Simulation summary

Q: What does r²SCAN with semicore states give for non-crystalline Ga-Zn oxide of metal composition Ga:Zn = 1:1 (defect-free) (remark: such values missed their lab check; a learned potential made the glass)?
A: The site- and sample-averaged magnitude of the quadrupolar coupling C_Q for ¹⁷O (8 quenched samples) is 4.23 MHz, the average magnitude of the ¹⁷O quadrupole coupling constant C_Q, lowest of 8 melt-quenched structures is 4.08 MHz, the ¹⁷O NMR quadrupolar coupling C_Q (mean absolute value, maximum over 8 melt-quench models) is 4.36 MHz, the 1σ dispersion of the mean absolute C_Q(¹⁷O) over 8 quenched samples is 0.09 MHz, the average absolute ⁶⁷Zn quadrupole coupling constant C_Q over 8 quenched models is 22.6 MHz and the lowest average absolute ⁶⁷Zn quadrupole coupling constant C_Q of 8 quenched models is 20.7 MHz.